DFT results

compound, functional, remark, energy of the segregated solute minus that at its most stable site in bulk Mo [eV]
Cl diffusion along the Σ7 (321)[-111] symmetric tilt grain boundary in bcc Mo, PBEsol, the same calculation in r2SCAN missed its lab check, -1.95